DFT results

Q: What does r²SCAN + T-matrix and Boltzmann transport give for a substitutional As impurity at the C site (As(C)) in β-silicon carbide (defects of charge +1, ignoring scattering from mobile carriers) (remark: this method missed its lab check on dopants that give free carriers; the defect's scattering is probably a little low; may not be converged in the phonon mesh; rough, as it's largely extrapolated to long waves)?
A: The lattice thermal conductivity at 300 K (1e21 defects/cm³) is 90.0 W/(m K).

Q: What does r²SCAN with HSE06 band edges give for a substitutional C impurity at the Ti site (C(Ti)) in anatase titanium dioxide (at the chemical-potential limit giving the lowest formation energy, Δμ(C) = -1.89 eV, Δμ(Ti) = -7.8 eV (elemental references)) (remark: not checked against measurements)?
A: The formation energy with Fermi level at valence band top (charge +4) is -2.58 eV, the formation energy with Fermi level at valence band top (charge +3) is -1.83 eV, the formation energy with Fermi level at valence band top (charge +1) is 1.07 eV, the formation energy with Fermi level at valence band top (charge 0) is 1.92 eV and the formation energy with Fermi level in mid gap is 1.92 eV.

Q: What does RPBE ΔSCF on r²SCAN+rVV10 geometries give for a surface Si atom (bonded to 4 Ni and Si, and to Cl of the adsorbate; 0.1 Å above the adsorbate-free surface's top heavy atom; one of 2 alike) beside reacted SOCl2 (split into OS (on Ni and Si) and 2 × Cl (on Si)) on clean (010) face of orthorhombic NiSi (Pnma, shortest axis b) (θ = 0.89 nm⁻²) (remark: its lab check passed, but had no case like this; the thin slab distorts; the surface is metastable, as it has a lower form; other products may be lower)?
A: The core-level Si 2p3/2 binding energy (from the Fermi level, calibrated to one measured line) is 99.85 eV and the core-level Si 2p3/2 binding-energy shift (relative to the substrate's own line) is 0.18 eV.

Q: What does transition-state theory on rev-vdW-DF2//r²SCAN+rVV10 give for the reaction O-H* + RuCpEt(CO)2 → O-RuEt(CO)2* + CpH (RuCpEt(CO)2 = dicarbonyl(cyclopentadienyl)(ethyl)ruthenium) at a full inhibitor layer of (dimethylamino)trimethylsilane (bound by SiMe3(NMe2) + H* → SiC3H9* + C2H7N; 2.8 per nm²) on a-SiO₂ slab with 4.1 surface OH per nm² (1.45 nm² surface unit cell, gas-phase pressure of 10 Pa) (remark: not checked against measurements; a higher saddle may lie on the way; an unconfirmed saddle; one patch of a glass that a learned potential made; the slab has a lower form; with estimated vibrations)?
A: The Arrhenius activation energy of the reaction from the adsorbed state (250 °C) is 3.27 eV, the log10 of the rate constant of the reaction from the adsorbed state in s⁻¹ (250 °C) is -19.5, the log10 of the reverse rate constant in s⁻¹ (250 °C) is 8.2 and the log10 of the reaction probability per collision (250 °C) is -33.8.

Q: What does PBEsol ΔSCF on r²SCAN+rVV10 geometries give for a C atom (bonded to 2 H, N and C; one of 2 alike) of intact adsorbed HNEt2 on (111)-oriented CoSi₂ with a bare surface ending in the atomic planes Si, Co, Si (θ = 0.91 nm⁻²) (remark: its lab check passed, but had no case like this)?
A: The core-level C 1s binding energy (from the Fermi level, calibrated to one measured line) is 285.95 eV.

Q: What does GGA-PBEsol give for the Σ3 (111)[11̄0] symmetric tilt CSL boundary in CsCl-type NiAl with Al substituted by Cl (Γ = 1/0.57 atoms/nm²) (remark: not checked against measurements)?
A: The Rice-Wang change in the work of separation per solute atom (negative if embrittling) (solute at its most stable site on either fracture surface) is -3.91 eV.

Task: estimate the r²SCAN+rVV10 result for an F atom (bonded to W; one of 2 alike) of intact adsorbed WF6 on bare MgO(100) surface (θ = 0.71 nm⁻²) (remark: a bond of the surface opens).
Answer: bond length F-W 1.86 Å and height above the adsorbate-free surface's top heavy atom 3.9 Å

Task: estimate the PBE0-D3(BJ)//ωB97X-D3(BJ) result for the gas-phase ion-pair formation e⁻ + Rh(iPr-amd)(CO)2 → Rh(CO)2⁻ + iPr-amd⁺ (rearranged) + e⁻ (iPr-amd: N,N'-diisopropylacetamidinato) (remark: not checked against measurements).
Answer: thermochemical threshold energy at 0 K 7.46 eV

Task: estimate the r²SCAN result for nickel palladium silicide (NiPdSi) (P6̄2m, hexagonal).
Answer: lattice constant a 6.075 Å and lattice constant c 3.501 Å

Task: estimate the PBE0-D3(BJ)//ωB97X-D3(BJ) result for the gas-phase dissociative ionization e⁻ + InMe3(NH3) → InMe3⁺ + NH3 + 2 e⁻ (remark: not checked against measurements).
Answer: thermochemical threshold energy at 0 K 8.51 eV

Q: What does r²SCAN give for tantalum on the scandium sublattice at an SISF on (111) in scandium trialuminide (Al₃Sc) (Pm3̄m, cubic) (rigid-body shift (1/3)[1̄1̄2])?
A: The Bader charge of Ta (on the site nearest the fault plane) is -0.62 e, the distance from Ta to its nearest atom (on the site nearest the fault plane) is 2.823 Å, the Bader charge of Ta (far from the fault) is -0.65 e, the distance from Ta to its nearest atom (far from the fault) is 2.858 Å and the relaxation volume (far from the fault) is -7.6 Å³.

Q: What does ωB97X-D3(BJ) give for gaseous IrF(CO)3 (name: tricarbonylfluoroiridium)?
A: The Ir-F distance is 1.962 Å, the shortest Ir-C distance (center to ligand) is 1.851 Å, the longest Ir-C distance (center to ligand) is 1.952 Å, the smallest C-Ir-C angle is 91 degrees, the largest C-Ir-C angle is 178 degrees and the smallest C-Ir-F angle is 89 degrees.

Task: estimate the PBEsol (partly with r²SCAN force constants) + T-matrix and Boltzmann transport result for a substitutional C impurity at the N site (C(N)) in β-silicon nitride (P6₃/m, hexagonal) (-1 charged defects on the threefold-axis N site (2c), 1×10^20 per cm³, phonon scattering by free carriers not included, mean over crystal directions) (remark: the same calculation in r2SCAN missed its lab check on dopants that give free carriers; the defect's scattering is probably a little low; the change in the bonds probably reaches beyond the atoms calculated; this method makes the pure crystal's conductivity far too high; a defect's relative effect may be much too large).
Answer: reduction of the lattice thermal conductivity at 300 K 13 %

Task: estimate the r²SCAN ΔSCF on r²SCAN+rVV10 geometries result for a Cl atom (in Cl3Hf; bonded to Hf; one of 3 alike) of the adsorbed product of the step O-H* + HfCl4 → O-HfCl3* + HCl on (101̄0) surface of AlN with one OH group bound to each outermost aluminum atom and one hydrogen atom to each outermost nitrogen atom (θ = 1.08 nm⁻²) (remark: its lab check passed, but had no case like this; the surface is metastable, as it has a lower form; the product may have lower forms).
Answer: core-level Cl 2p3/2 binding energy (from the vacuum level of the adsorbate-free surface, calibrated to one measured line) 203.49 eV

Q: What does rev-vdW-DF2 give for the band of the bend of SiH bonded to three Si (2 modes per cell) at the reacting site after the step SiH4(g) → SiH3* + H* (at the two atoms of one dimer (bare Si and bare Si)) on pristine Si(001)(2×1) (lateral cell size 2.4 nm²) (remark: the product may have lower forms)?
A: The harmonic wavenumber (intensity-weighted mean) is 593 cm-1.

Q: What does r²SCAN give for a Ga atom (bonded to 5 O; 3.82 Å from the defect) at an O vacancy (charge +2; the missing O was bonded to 2 In and 1 Zn; nearest metals Zn at 2.1 Å, In at 2.2 Å, In at 2.4 Å, Ga at 3.1 Å and Ga at 3.4 Å) in amorphous form of InGaZnO₄ (remark: such values missed their lab check; a learned potential made the glass)?
A: The quadrupole coupling C_Q of ⁷¹Ga is -25.6 MHz and the field-gradient asymmetry η is 0.52.